Within r2SCAN meta-GGA, the (11-20) facet of SrAgIn2 [R-3m] (7.0 Å thick) is found to have a surface energy of 0.70 J m⁻².
BaAu2GaAl [Cmme] was studied in DFT (PBEsol), where its N(E) within ~0.4 eV of EF equals 0.550 states/eV per atom.
Within DFT-LDA, CaLaAgTe3 [Cmcm] is found to have a computed electronic band gap of 0.95 eV.
Within DFT-LDA, Sr6RhPt [P-31c] is found to have a N(E) within ~0.4 eV of EF of 0.626 states/eV per atom.
Within WC, Cu substituting for Zn (4-fold site) in LaZn3N3 [P63/mmc] (1 in 18) (remark: doubtful: it includes the strain energy of another functional's geometry) is found to have a substitutional energy of 1.66 eV.
The (100) surface of HfWTi2O8 [Cmmm] (9.9 Å film) was studied in r2SCAN+D3(BJ)-ATM, where its computed electronic band gap equals 0.00 eV.
The (100) facet of Ba2SnBi2 [P4/mbm] (8.4 Å thick) was studied in r2SCAN meta-GGA (remark: doubtful: the reference from which the result counts may be unsound), where its surface energy equals 0.43 J m⁻².
In the lab, MnTe2 (pyrite, Pa-3) shows an ordered moment of 5 μB (for Mn). Within MS0, manganese ditelluride [Cmcm] is found to have a N(E) within ~0.4 eV of EF of 0.259 states/eV per atom and a largest atomic spin magnetic moment of 3.585 μB.
An Ir_Co center in FeCoAs [P31m] (1 of 9 replaced) was studied in DFT (PBEsol), where its N(E) within ~0.4 eV of EF equals 0.806 states/eV per atom, its degree of spin polarisation around EF equals -59.25 %, its net magnetic moment of the simulation cell (spin only) equals 19.4 μB and its largest atomic spin magnetic moment equals 2.156 μB.
Within HSE06 hybrid DFT, a film with its surfaces parallel to the (100) planes of CaCo2P2 (~8 Å thick, indexed on the ordered crystal's axes, outermost Ca replaced by Ba) is found to have a work function of 2.99 eV.
Within HSEsol, the (11-20) surface of RbNiBr3 [P63/mmc] (7.2 Å film) (remark: not the ground state) is found to have an ionization potential (IP) of 6.79 eV.
Within OFR2, B substituting for C (site 2 of 2) in Ti4C3O [Cmmm] (1 in 12) is found to have a N(E) within ~0.4 eV of EF of 0.319 states/eV per atom.
Nb substituting for Hf in Hf2Si [I4/mcm] (1 in 16) was studied in r2SCAN+D3(BJ)+SOC, where its N(E) within ~0.4 eV of EF equals 0.394 states/eV per atom.
Within DFT (PBEsol), a neutral Si vacancy in CaAg2GeSi [I4mm] (25-atom cell, from the pure elements) is found to have a formation enthalpy of 1.31 eV.
Co2PtNiAl4 [R-3m] was studied in r2SCAN meta-GGA, where its N(E) within ~0.4 eV of EF equals 0.230 states/eV per atom, its degree of spin polarisation around EF equals 34.22 % and its largest atomic spin magnetic moment equals 1.214 μB.
A Re_Mo center in rhombohedral molybdenum diboride (1 of 8 replaced) was studied in r2SCAN meta-GGA, where its substitutional energy equals 0.67 eV.
Within DFT-LDA, TiAu3Zn2 [P4/mmm] (remark: doubtful: it includes the strain energy of another functional's geometry) is found to have a formation energy from the elements of -0.30 eV per atom.
Within r2SCAN meta-GGA, V2Se3 [P21/m] is found to have a Debye temperature from elastic constants of 301.0 K.
ε-Fe5Al8 was studied in WC (remark: doubtful: it includes the strain energy of another functional's geometry), where its formation energy from the elements equals -0.29 eV per atom.
Ti4GaC2 [Cmcm] was studied in r2SCAN-L, where its N(E) within ~0.4 eV of EF equals 0.521 states/eV per atom.
Within HSE06 hybrid DFT, a Se_S center in Al2SiS [I-42d] (with 10% selenium) is found to have a computed largest gap near EF of 1.739 eV and a computed gap between the highest occupied and lowest unoccupied levels of 1.739 eV.
InAuNiSn [C2/m] was studied in r2SCAN meta-GGA, where its average volume per atom equals 19.6 Å³/atom.
Within r2SCAN+rVV10, TiNi4P2 [P42/mnm] is found to have an average volume per atom of 11.4 Å³/atom.
Within PBEsol+DMFT, the (110) facet of CrNi5 [P4/mmm] (3.5 Å thick) is found to have a largest screened d-shell local moment in the paramagnetic phase of 1.233 μB, a largest instantaneous d-electron local moment of 2.474 μB and a mass enhancement m*/m of 3.073.
Within sX-LDA, the (010) facet of Fr4RbBr5 [Immm] (3.6 Å thick) is found to have a computed Eg (direct) of 4.588 eV.
Within DFT-LDA, the (11-20) facet of ZnInF6 [R-3] (7.9 Å thick) (remark: doubtful: it includes the strain energy of another functional's geometry) is found to have a surface energy of 0.68 J m⁻².
Within DFT-LDA, the (11-20) surface of HgGaSbTe [R3m] (6.6 Å film) (remark: doubtful: it includes the strain energy of another functional's geometry) is found to have a surface energy of 0.42 J m⁻².
Within r2SCAN meta-GGA, HfAlC2 [P4/mmm] is found to have a cell parameter a of 3.200 Å and a lattice parameter c of 4.457 Å.
Within HISS, the (11-20) facet of CdZn4S2Se3 [R3m] (7.9 Å thick) is found to have a computed electronic band gap of 3.33 eV.
Within GAM, Hf substituting for In (site 1 of 3) in In3GaAl3P7 [Imm2] (1 in 6) (remark: doubtful) is found to have a net magnetic moment of the simulation cell (spin only) of 0.190 μB and a largest atomic spin magnetic moment of 0.093 μB.
Within HSEsol, the (110) facet of B2CS [I-42d] (7.3 Å thick) is found to have a computed electronic band gap of 1.41 eV.
The (010) surface of Ge2Si5C [Cm] (5.5 Å film) was studied in r2SCAN meta-GGA (remark: doubtful: the cells may differ in a second way, such as a distortion that only some of them made, so their differences needn't come from the stated change), where its ionization potential (IP) equals 5.06 eV.